ordered AlP0.25As0.75 (Cm) (-2.25% biaxial strain in the (001) plane) was studied in PBEsol+D3(BJ), where its hole effective mass mh* harmonically averaged over directions equals 0.340 mₑ.
Within DFT-PBEsol, BaO6PbSn2 (P4/mmm) (+1.2% shear strain between [100] and [001]) (remark: doubtful) is found to have a hole effective mass mh* harmonically averaged over directions of 1.408 mₑ.
Within PBEsol+D3(BJ), InGa3Se3S (P3m1) (at 1.5 GPa) is found to have a hole effective mass mh* harmonically averaged over directions of 0.179 mₑ.
Within MS2, CdMgO4Zn2 (Amm2) (-2.4% biaxial strain in the (001) plane) is found to have a hole effective mass mh* harmonically averaged over directions of 0.503 mₑ.
Within PBE+D3, CsLuS2O8 (C2/m) (remark: doubtful) is found to have a hole effective mass mh* harmonically averaged over directions of 4.805 mₑ.
AlB3N4 (Imm2) (at 6 GPa) was studied in PBE+D3(BJ) (remark: doubtful), where its hole effective mass mh* harmonically averaged over directions equals 1.111 mₑ.
O6Pb2TiZr (R3m) was studied in DFT-PBE, where its hole effective mass mh* harmonically averaged over directions equals 0.696 mₑ.
GeO6SiSn (P2) was studied in DFT-PBE (remark: doubtful), where its hole effective mass mh* harmonically averaged over directions equals 2.997 mₑ.
Within DFT-PBEsol, a two-dimensional (2D) nanosheet of O8Sn3V2 (+3.6% biaxial strain in its plane) is found to have a hole effective mass mh* harmonically averaged over directions of 1.401 mₑ.
Ga3Al2Sb5 (Imm2) was studied in vdW-DF-C09, where its hole effective mass mh* harmonically averaged over directions equals 0.087 mₑ.
Within DFT (LDA), C8Si5Zr3 (P3m1) is found to have a hole effective mass mh* harmonically averaged over directions of 0.342 mₑ.
Sn2HfZrO6 (P4mm) was studied in DFT-PBE, where its hole effective mass mh* harmonically averaged over directions equals 0.527 mₑ.
Within DFT-PBEsol, HfZrTi2O8 (Pm) (-0.75% uniaxial strain along [010]) (remark: doubtful) is found to have a hole effective mass mh* harmonically averaged over directions of 7.077 mₑ.
Within DFT-PBEsol, Al4CdO7 (C2/c) (-1.2% uniaxial strain along [100]) (remark: doubtful) is found to have a hole effective mass mh* harmonically averaged over directions of 1.593 mₑ.
Within revPBE, Na2O3Si (Cmc2_1) (+2.4% biaxial strain in the (010) plane) (remark: doubtful) is found to have a hole effective mass mh* harmonically averaged over directions of 3.387 mₑ.
GaP (R-3m) was studied in DFT-PBEsol, where its hole effective mass mh* harmonically averaged over directions equals 0.218 mₑ. When GaP (F-43m) is measured, the hole mass is 0.6 m_e (weighted average).
Within DFT-r2SCAN, orthorhombic tridymite (O2Si) (C222_1) (+1% uniaxial strain along [100], other dimensions held) (remark: doubtful) is found to have a hole effective mass mh* harmonically averaged over directions of 2.313 mₑ.
Br2Pb (R-3m) was studied in DFT (LDA) (remark: doubtful), where its hole effective mass mh* harmonically averaged over directions equals 0.934 mₑ.
BaLi4N2 (I4_1/amd) (+1% biaxial strain in the (110) plane, other dimensions held) was studied in PBE+D3(BJ) (remark: doubtful), where its hole effective mass mh* harmonically averaged over directions equals 2.086 mₑ.
SSeTe2Zn4 (Amm2) (at 2 GPa) was studied in PBE+D4+SOC, where its hole effective mass mh* harmonically averaged over directions equals 0.197 mₑ.
Within TPSS, Cl2Li5PS4 (Amm2) (+1.5% uniaxial strain along [010]) is found to have a hole effective mass mh* harmonically averaged over directions of 1.488 mₑ.
Within DFT-PBE, Mg4O8SiSn (F-43m) (+3% biaxial strain in the (001) plane, other dimensions held) (remark: doubtful) is found to have a hole effective mass mh* harmonically averaged over directions of 3.365 mₑ.
Sc2InGaS6 (R3) was studied in vdW-DF-cx, where its hole effective mass mh* harmonically averaged over directions equals 3.205 mₑ, its isotropic shear modulus μ (Hill approximation) equals 27.17 GPa, its Hill Young's modulus EH equals 73.56 GPa, its elastic tensor component C11 equals 125.5 GPa and its elastic tensor component C12 equals 72.87 GPa.
Within DFT-PBEsol, Ba3O9SrTa2 (P6_3/mmc) is found to have a hole effective mass mh* harmonically averaged over directions of 2.516 mₑ.
Within DFT-PBEsol, O6PbSnTiZr (Imm2) (-2.4% biaxial strain in the (001) plane) (remark: doubtful: the cell isn't fully relaxed) is found to have a hole effective mass mh* harmonically averaged over directions of 0.540 mₑ, a strain energy of 5.974 meV atom⁻¹ and a half-trace of the in-plane stress tensor (compression negative) of -2.406 GPa.
3C-SiC (F-43m) (+1.2% shear strain between [001] and [110]) was studied in GFN1-xTB (tight binding), where its hole effective mass mh* harmonically averaged over directions equals 0.725 mₑ, its strain energy equals 0.909 meV atom⁻¹ and its shearing stress equals 2.122 GPa. When unstrained SiC (3C, F-43m) is measured, the hole mass is 0.45 m_e.
Within PBE+D3(BJ), AlB5N5P (Amm2) (remark: doubtful) is found to have a hole effective mass mh* harmonically averaged over directions of 0.424 mₑ.
α-SeSn was studied in rev-vdW-DF2, where its hole effective mass mh* harmonically averaged over directions equals 0.422 mₑ. Measurements on SeSn (Pnma) find a hole mass of 0.15 m_e (orthorhombic, density-of-states).
ScBiAl2O6 (R3) (+1.6% uniaxial strain along [0001]) was studied in DFT-PBE, where its hole effective mass mh* harmonically averaged over directions equals 1.810 mₑ, its strain energy equals 1.576 meV atom⁻¹ and its tension-positive uniaxial stress equals 3.293 GPa.
rock-salt INa was studied in DFT-r2SCAN, where its hole effective mass mh* harmonically averaged over directions equals 0.817 mₑ and its melting point equals 825.9 K. When it is measured, the melting point is 662 °C.
F3Li2Na (Immm) was studied in DFT-PBE, where its hole effective mass mh* harmonically averaged over directions equals 2.371 mₑ, its isotropic shear modulus μ (Hill approximation) equals 34.82 GPa and its Hill Young's modulus EH equals 86.19 GPa.
Within r2SCAN+D4, a two-dimensional (2D) nanosheet of Sb2Te3 (+4% uniaxial strain in its plane, at right angles to a shortest lattice vector) is found to have a hole effective mass mh* harmonically averaged over directions of 0.297 mₑ.